{"compound": "polar o-ZrO₂ with 6.25% of the cations replaced by Sr, placed by filling adjacent cation planes normal to its b axis in turn, and 3.12% of the O sites vacant for compensation", "system": "variable-cell relaxation to zero stress, Zr₃₀Sr₂O₆₂ supercell", "method": "r2SCAN+rVV10", "effective coordination number around Sr": 6.9, "mean bond length at Sr sites [angstrom]": 2.486, "effective coordination number around Zr": 6.4, "mean bond length at Zr sites [angstrom]": 2.137, "effective coordination number around O": 3.2, "mean bond length at O sites [angstrom]": 2.139}
{"compound": "AlH(CH₃)₂(ads) → Al(CH₃)₂(ads) + H(ads) on RhAl(110) with mixed Al/Rh termination", "method": "harmonic transition-state theory on r2SCAN+rVV10//rev-vdW-DF2", "remark": "the same calculation in rev-vdW-DF2 missed its lab check on barriers; a bond is so stretched that an adsorbate may be little more than its pieces", "log10(k_f/s⁻¹) at 200 °C": 13.0, "log10(k_f/s⁻¹) at 300 °C": 13.1, "log10(k_f/s⁻¹) at 400 °C": 13.1}
{"compound": "CH₂C adsorbed on the Pt(111) surface", "method": "rev-vdW-DF2", "remark": "this method missed its lab check", "formation energy relative to CH₄(g) and H₂(g) [eV]": 1.59}
{"compound": "low-density a-InGaZnO₄ (ρ = 5.53 g/cm³)", "system": "O atom (bonded to 3 In and 1 Zn; 3.99 Å from the defect) at an O vacancy holding one H (charge +1; as H on metal; the missing O was bonded to 3 Ga and 1 Zn; nearest metals Ga at 2.1 Å, Zn at 2.2 Å, Ga at 2.4 Å, Ga at 2.5 Å and Ga at 3.1 Å)", "method": "r2SCAN", "remark": "not checked against measurements; a learned potential made the glass; the structure isn't a minimum in HSE06; without the cell's charged background, about 0.2 eV higher per unit of positive charge; with the core hole its sign may differ", "O 1s binding energy shift in the initial-state approximation, relative to the O mean in the pristine film [eV]": 0.06, "O 1s binding energy shift without final-state effects, relative to the same atom in the absence of the defect [eV]": -0.03}